crystal & space group & system & method & result \\
\hline
orthorhombic TaVN$_{2}$ & Amm2 & ε$_{biax}$ = +1.6% in the (001) plane, all other strains zero & r²SCAN & ⟨d$_{NN}$⟩ 2.130 angstrom; shortest N–neighbor distance in the first coordination shell 2.111 angstrom; maximum distance from N to its first-shell neighbors 2.229 angstrom \\
orthorhombic ordered W$_{0.5}$Mo$_{0.5}$PI & Pmc2$_{1}$ & ε$_{biax}$ = -4.5% in the (010) plane, all other strains zero & r²SCAN+D3(BJ) & ⟨d$_{NN}$⟩ 2.518 angstrom; shortest P–neighbor distance in the first coordination shell 2.402 angstrom; maximum distance from P to its first-shell neighbors 2.814 angstrom \\
orthorhombic ordered Mg$_{0.25}$Cd$_{0.25}$Zn$_{0.5}$S & Amm2 & ε$_{biax}$ = +3.6% in the (010) plane, all other strains zero & r²SCAN & ⟨d$_{NN}$⟩ 2.434 angstrom; shortest Cd–neighbor distance in the first coordination shell 2.567 angstrom; maximum distance from Cd to its first-shell neighbors 2.577 angstrom \\
rhombohedral TlGaSeTe & R3m & [1$\bar{1}$00], [0001] shear strain component = +2.4% & PBE+D3(BJ) & ⟨d$_{NN}$⟩ 2.656 angstrom; shortest Ga–neighbor distance in the first coordination shell 2.569 angstrom; maximum distance from Ga to its first-shell neighbors 2.631 angstrom \\
hexagonal LuH$_{3}$O$_{3}$ & P6$_{3}$ & ε$_{biax}$ = +3% in the (11$\bar{2}$0) plane, all other strains zero & GGA-PBEsol & ⟨d$_{NN}$⟩ 1.178 angstrom \\
tetragonal MgSnZn$_{2}$O$_{4}$ & P$\bar{4}$2m & +1.6% [001] uniaxial strain, lateral dimensions fixed & GGA-PBE & ⟨d$_{NN}$⟩ 2.070 angstrom; shortest Mg–neighbor distance in the first coordination shell 2.037 angstrom; maximum distance from Mg to its first-shell neighbors 2.037 angstrom \\
orthorhombic NiFe$_{7}$ & Cmmm & with the lattice vectors of NiCu$_{7}$ & GGA-PBE & ⟨d$_{NN}$⟩ 2.533 angstrom; mean bond length between the Fe site and its 12 nearest neighbours 2.550 angstrom \\
trigonal Pd$_{2}$CuSn & P3m1 & with the lattice vectors of Ag$_{2}$CuSn & GGA-PBE & ⟨d$_{NN}$⟩ 2.767 angstrom; mean bond length between the Pd site and its 12 nearest neighbours 2.972 angstrom \\
hexagonal NiS & P6$_{3}$/mmc & with the lattice vectors of NiSe & r²SCAN & ⟨d$_{NN}$⟩ 2.485 angstrom; mean bond length between the S site and its 6 nearest neighbours 2.485 angstrom \\
trigonal SnTe$_{2}$ & P$\bar{3}$m1 & with the lattice vectors of PtTe$_{2}$ & PBE+D3(BJ) & ⟨d$_{NN}$⟩ 2.837 angstrom; mean bond length between the Sn site and its 6 nearest neighbours 2.837 angstrom \\
Ta$_{3}$Se$_{4}$S$_{2}$ & - & isolated sheet, with the lattice vectors of Pt$_{3}$Se$_{4}$S$_{2}$ & GGA-PBE & ⟨d$_{NN}$⟩ 2.526 angstrom; vertical height h between the lowest and highest atoms 3.008 angstrom; mean bond length between the Ta site and its 6 nearest neighbours 2.615 angstrom \\
β-Ge$_{3}$N$_{4}$ & - & ε$_{biax}$ = +1% in the (0001) plane, all other strains zero & GGA-PBEsol & ⟨d$_{NN}$⟩ 1.848 angstrom; shortest Ge–neighbor distance in the first coordination shell 1.848 angstrom; maximum distance from Ge to its first-shell neighbors 1.863 angstrom \\
GeSe & - & isolated sheet, biaxial in-plane strain ε = -1% & GGA-PBE & ⟨d$_{NN}$⟩ 2.552 angstrom; vertical height h between the lowest and highest atoms 1.461 angstrom; shortest Ge–neighbor distance in the first coordination shell 2.552 angstrom; maximum distance from Ge to its first-shell neighbors 2.552 angstrom \\
cubic Lu$_{2}$ZnS$_{4}$ & Fd$\bar{3}$m & with the lattice vectors of Lu$_{2}$CdS$_{4}$ & GGA-PBE & ⟨d$_{NN}$⟩ 2.562 angstrom; mean bond length between the Zn site and its 4 nearest neighbours 2.495 angstrom \\
tetragonal K$_{2}$SbNbO$_{6}$ & P4/mmm & ε$_{biax}$ = -2.4% in the (001) plane, all other strains zero & GGA-PBEsol & ⟨d$_{NN}$⟩ 2.114 angstrom; shortest O–neighbor distance in the first coordination shell 1.945 angstrom; maximum distance from O to its first-shell neighbors 1.988 angstrom \\
tetragonal GeSi$_{6}$C$_{7}$ & I$\bar{4}$m2 & with the lattice vectors of SnSi$_{6}$C$_{7}$ & GGA-PBE & ⟨d$_{NN}$⟩ 1.934 angstrom; mean bond length between the Ge site and its 4 nearest neighbours 1.997 angstrom \\
tetragonal ordered PdGe$_{0.5}$Si$_{0.5}$ & P4mm & [110], [001] shear strain component = +0.75% & r²SCAN & ⟨d$_{NN}$⟩ 2.496 angstrom; shortest Ge–neighbor distance in the first coordination shell 2.487 angstrom; maximum distance from Ge to its first-shell neighbors 2.604 angstrom \\
Mo$_{3}$S$_{4}$Se$_{2}$ & - & isolated sheet & GGA-PBE & ⟨d$_{NN}$⟩ 2.439 angstrom; vertical height h between the lowest and highest atoms 3.280 angstrom; lattice parameter a 5.588 angstrom; mean bond length between the Mo site and its 6 nearest neighbours 2.456 angstrom \\
W3MoS8 & Imm2 & +2% biaxial strain in the (010) plane, other dimensions held & PBE+D3(BJ) & ⟨d$_{NN}$⟩ 2.418 angstrom; shortest Mo–neighbor distance in the first coordination shell 2.416 angstrom; maximum distance from Mo to its first-shell neighbors 2.423 angstrom \\
Ba3Sr3Ge2S2 & P-4m2 & on the lattice of Ba3Sr3Pb2S2 & GGA-PBE & ⟨d$_{NN}$⟩ 3.132 angstrom; mean bond length between the Ge site and its 12 nearest neighbours 4.168 angstrom \\
TiYAl2O6 & P-3m1 & +2.25% shear strain between [1-100] and [0001] & GGA-PBE & ⟨d$_{NN}$⟩ 1.933 angstrom; shortest Al–neighbor distance in the first coordination shell 1.857 angstrom; maximum distance from Al to its first-shell neighbors 1.913 angstrom \\
rhombohedral Al$_{2}$NP & R3m & -3% [1$\bar{1}$00] uniaxial strain, lateral dimensions fixed & GGA-PBEsol & ⟨d$_{NN}$⟩ 2.006 angstrom; shortest P–neighbor distance in the first coordination shell 2.237 angstrom; maximum distance from P to its first-shell neighbors 2.328 angstrom \\
monoclinic SrNb$_{2}$C$_{2}$ & P2/m & ε$_{biax}$ = -3% in the (001) plane, all other strains zero & r²SCAN & ⟨d$_{NN}$⟩ 2.201 angstrom; shortest Sr–neighbor distance in the first coordination shell 2.889 angstrom; maximum distance from Sr to its first-shell neighbors 3.714 angstrom \\
tetragonal TaBi$_{2}$SbO$_{10}$ & P4mm & with the lattice vectors of TaNb$_{2}$SbO$_{10}$ & GGA-PBEsol & ⟨d$_{NN}$⟩ 1.906 angstrom; mean bond length between the Bi site and its 5 nearest neighbours 1.971 angstrom \\
LaScSi2O7 & C2 & on the lattice of YScSi2O7 & GGA-PBEsol & ⟨d$_{NN}$⟩ 1.720 angstrom; mean bond length between the La site and its 6 nearest neighbours 2.375 angstrom \\
monoclinic ordered ZrNbSi$_{1.5}$Ge$_{0.5}$ & Pm & with the lattice vectors of Ti$_{2}$Nb$_{2}$Si$_{3}$Ge & GGA-PBEsol & ⟨d$_{NN}$⟩ 2.553 angstrom; mean bond length between the Zr site and its 12 nearest neighbours 2.833 angstrom \\
In4Al2P3Sb3 & Cm & +3% biaxial strain in the (001) plane, other dimensions held & GGA-PBEsol & ⟨d$_{NN}$⟩ 2.609 angstrom; shortest In–neighbor distance in the first coordination shell 2.591 angstrom; maximum distance from In to its first-shell neighbors 2.853 angstrom \\
ordered ReMoS$_{2.5}$Se$_{1.5}$ & - & isolated sheet & GGA-PBE & ⟨d$_{NN}$⟩ 2.424 angstrom; vertical height h between the lowest and highest atoms 3.552 angstrom; lattice parameter a 3.181 angstrom; lattice parameter b 11.36 angstrom; mean bond length between the Re site and its 6 nearest neighbours 2.456 angstrom \\
monoclinic CuCrO$_{2}$ & C2/m & ε$_{biax}$ = +1% in the (001) plane, all other strains zero & GGA-PBEsol & ⟨d$_{NN}$⟩ 1.880 angstrom; shortest Cu–neighbor distance in the first coordination shell 1.846 angstrom; maximum distance from Cu to its first-shell neighbors 1.846 angstrom \\
KCuTiN2 & P-4m2 & on the lattice of RbCuTiN2 & GGA-PBEsol & ⟨d$_{NN}$⟩ 2.190 angstrom; mean bond length between the K site and its 10 nearest neighbours 3.220 angstrom \\
Ag2ZnSnS4 & I-42m & +1.8% shear strain between [110] and [001] & GGA-PBE & ⟨d$_{NN}$⟩ 2.435 angstrom; shortest Sn–neighbor distance in the first coordination shell 2.454 angstrom; maximum distance from Sn to its first-shell neighbors 2.461 angstrom \\
tetragonal ordered KTa$_{0.5}$Nb$_{0.5}$O$_{3}$ & P4mm & +1.5% [100] uniaxial strain, lateral dimensions fixed & GGA-PBE & ⟨d$_{NN}$⟩ 2.127 angstrom; shortest O–neighbor distance in the first coordination shell 1.876 angstrom; maximum distance from O to its first-shell neighbors 2.040 angstrom \\